DFT results

Mg4PdGa (I422)
functional: PET-OMat-S (machine-learned potential)
mean atomic volume: 19.6 Å3/atom

Ag4Si (I-42m)
functional: PET-OMat-S (machine-learned potential)
ΔEf: 0.09 eV atom⁻¹

HfSe2 (Pbca)
functional: DFT-HSE06
remark: doubtful: it includes the strain energy of another functional's geometry
ΔEf: -1.35 eV atom⁻¹

CuIn3Sb2S2 (P-4m2)
functional: DFT (LDA)
lowest optical phonon frequency at Γ (imaginary shown as negative): 27.14 1/cm

ScRhPdCd (F-43m)
functional: DFT (LDA)
remark: without LO-TO splitting
maximum zone-center phonon frequency (no LO-TO splitting): 219 1/cm

TeO3 (R-3c)
functional: G0W0+BSE
n(589 nm) with excitonic effects: 2.107

TaRhCo (P6_3/mmc), (0001) biaxial strain, ε = +1.5%
functional: DFT-r2SCAN
unit-cell parameter a: 4.293 Å
unit-cell edge length c: 5.236 Å
mass per unit volume: 13.62 g/cm³
avg. NN distance rNN: 2.525 Å
shortest bond length from Rh to its first coordination sphere: 2.618 Å
largest Rh–ligand distance in the first coordination shell: 2.803 Å

V2W2O11 (R-3m)
functional: rVV10
incompressibility: 64 GPa

W3Se4Te2 (P-3m1), at the lattice parameters of Zr3Se4Te2
functional: DFT-r2SCAN
D(E) averaged from about 0.2 eV below to about 0.2 eV above EF: 0.536 states/eV per atom

Hf2Ti2O (P4/mmm)
functional: DFT-PBEsol
D(E) averaged from about 0.2 eV below to about 0.2 eV above EF: 0.861 states/eV per atom

ZrVP (P-62m), at the lattice parameters of ZrMoP
functional: PBEsol+DMFT
largest persistent d-electron local moment in the paramagnet: 0.726 μB
largest unscreened (instantaneous) d-shell local moment: 2.004 μB
quasiparticle mass renormalization: 1.599

ZrSn3Se8 (P2/m)
functional: r2SCAN+D3(BJ)
lowest optical phonon frequency at Γ (imaginary shown as negative): 21.30 1/cm

rock salt sodium fluoride, (111) biaxial strain, ε = +3%
functional: DFT (LDA)
calculated bandgap: 6.10 eV
experiment: unstrained NaF (Fm-3m): band gap 11.5 eV (approximate)

Ba2PI (R-3m)
functional: AM05
remark: without LO-TO splitting
maximum zone-center phonon frequency (no LO-TO splitting): 204 1/cm

CsIBr2 (R-3m)
functional: PET-OMAD-S+D3(BJ) (machine-learned potential)
Hill shear modulus: 7.40 GPa
aggregate Young's modulus Y (VRH): 19.04 GPa
C11: 27.42 GPa
C12: 10.11 GPa
C13: 4.35 GPa
C33: 41.63 GPa

Al2SnSe (I-42d), (110) biaxial strain, ε = +2%
functional: DFT-PBEsol
remark: doubtful
mean clamped-ion dielectric constant: 14.04
n∞ (orientational average): 3.747